DFT results

Within r²SCAN, an ordered Hf0.75Ti0.25NiGe(114) slab [I-42m, No. 121] (spin-paired calculation) (remark: may be polar) is found to have a specific surface energy of 2.5 J/m2.
Within HSEsol, Rb4LiSn8TeI3Br8Cl8 [P1, No. 1] is found to have a computed band gap Eg of 2.8 eV.
Within r²SCAN, a (001)-oriented surface of lanthanum erbium scandium oxide LaErSc2O6 [Pmc2_1, No. 26] is found to have a specific surface energy of 1.3 J/m2.
Within a learned potential, harmonic, on a structure that the potential relaxed and DFT didn't, the lutetium cobalt silicide LuCo2Si2 [I4/mmm, No. 139] is found to have a wavenumber of the lowest-lying q = 0 optical phonon computed with an ML potential (negative for an unstable mode) of 143 1/cm, a maximum phonon frequency at Γ from a machine-learned interatomic potential (no NAC) of 447 1/cm, a lowest vibrational wavenumber among modes that double the unit cell (machine-learned force field, negative when imaginary) of 94 1/cm, a largest imaginary phonon frequency from a machine-learning potential (given as negative, 0 if none) of 0 1/cm, a highest phonon frequency from a machine-learned interatomic potential of 447 1/cm and a mean phonon frequency ⟨ω⟩ (MLIP) of 258 1/cm.
intermetallic Mg5Tl2Ga [I4/mcm, No. 140] was studied in r²SCAN, where its ratio of the second-largest to the largest principal plasma energy equals 0.93, its solar-weighted absorptance of a planar surface equals 17 %, its visible light transmittance of a film 10 nm thick equals 19 %, its plasmonic quality factor −ε1/ε2 at 532 nm equals 1.48, its reflectance (532 nm) equals 79 % and its variation of reflectance R with polarisation at 532 nm equals 3 points.
Ga3Al6Sb5As4 [C2, No. 5] was studied in r2SCAN+rVV10, where its E_f equals -0.4 eV/atom.
baddeleyite-type NbON [P2_1/c, No. 14] was studied in Meep, on r2SCAN with the gap of HSE06, where its extinction ratio of the wire grid at 248 nm equals 44.4 dB and its wire-grid polarizer transmittance at 248 nm equals 38 %.
the sodium silver copper oxide Na2AgCu3O6 [C2/m, No. 12] was studied in r2SCAN+U, where its total magnetic moment per atom equals 0.0 Bohr magnetons per atom.
A (10-17)-oriented surface of thallium nickel indium oxide Tl3Ni4InO14 [R-3m, No. 166] (spin-paired calculation) was studied in r2SCAN+U (remark: may be polar), where its specific surface energy equals 1.4 J/m2.
Within r²SCAN, the nickel germanide Ni3Ge2 [Pmma, No. 51] is found to have a mean atomic volume of 13 Å³/atom.
TiSn3Ge4O16 [P2] was studied in r²SCAN, where its density ρ equals 6.41 g cm⁻³, its energy relative to competing phases equals 40 meV/atom and its E_coh per atom equals 5.13 eV/atom.
Within r²SCAN, BeSiAs2 [P-42c] is found to have a density ρ of 4.10 g cm⁻³, an energy relative to competing phases of -82 meV/atom and an E_coh per atom of 3.84 eV/atom.
When CuO (tenorite, C2/c) is measured, the refractive index is 2.63 (at 589 nm, single value given for biaxial crystal) and the size of the birefringence is 0.54 (single crystal). CuO [C2/c] (gap: own, wavelength: 589, thickness: 30) was studied in r2SCAN+U with independent particles and r2SCAN+U's gap, at long wavelengths, where its zero-frequency IPA refractive index n(0) equals 2.72 and its static birefringence Δn (IPA) equals 0.500.
As measured, CdAs2 (tetragonal, I4122) has a band gap of 1.0 eV. Within HSE, the cadmium arsenide CdAs2 [C222_1, No. 20] is found to have a computed band gap Eg of 1.7 eV.
Within r2SCANh, Pb2TeF2 [I4/mmm, No. 139] is found to have a mean atomic volume of 23 Å³/atom.
the tantalum vanadium oxide Ta3V5O20 [P1, No. 1] was studied in r2SCAN+U, where its optical permittivity ε_opt equals 4.96, its minimum optical vibrational frequency equals 29 1/cm, its highest optical phonon frequency for q → 0 including the nonanalytic term equals 1026 1/cm, its greatest of the three principal refractive indices equals 2.33 and its max. principal BEC of V equals 9.75 e.
a HgGeSe(110) slab [P2_1/m, No. 11] was studied in r2SCAN+rVV10, where its specific surface energy equals 0.4 J/m2.
Within Boltzmann equation in PET-MAD, on a structure that the potential relaxed and DFT didn't, VOF3 [I4_1/a, No. 88] (temperature: 300) is found to have an average phonon thermal conductivity at 300 K from Boltzmann transport with an ML potential of 0.86 W/(m K), a BTE-calculated κ_latt in the direction of easiest heat flow at 300 K (ML interatomic potential) of 1.02 W/(m K), a κL along the lowest-κ direction at 300 K (MLIP, BTE) of 0.54 W/(m K), a κL,max/κL,min at 300 K (MLIP, BTE) of 1.90, a κL,avg (300 K, isotopically pure, BTE, MLIP) of 0.86 W/(m K) and an average phonon linewidth as a percentage of frequency at 300 K from a BTE calculation with a machine learning potential (MLP) of 5.10 %.
the scandium hafnium nitride ScHf2N3 [P-3m1, No. 164] was studied in phonons alone in r2SCAN, at 300 K, where its electron mean free path λ at 300 K (r2SCAN) equals 7.0 nm.
the bismuth tin sulfide Bi2SnS4 [R-3m, No. 166] was studied in Meep, on r2SCAN with the gap of HSE06, where its extinction ratio of the wire grid at 365 nm equals 48.1 dB and its wire-grid polarizer transmittance at 365 nm equals 59 %.
Li3BaYCd2Sb4 [P3m1, No. 156] was studied in r²SCAN, where its E_f equals -0.8 eV/atom.
Within r2SCAN+rVV10, Zn3Ge2Te5 [R3m, No. 160] is found to have a density ρ of 5.83 g cm⁻³ and an energy relative to competing phases of 37 meV/atom.
Within an optimally tuned hybrid with spin-orbit coupling, PtGeIrAsS2 [Pc, No. 7] is found to have a computed band gap Eg of 1.5 eV.
the potassium palladium telluride K2PdTe [Cmcm, No. 63] was studied in HSE, where its computed band gap Eg equals 1.5 eV.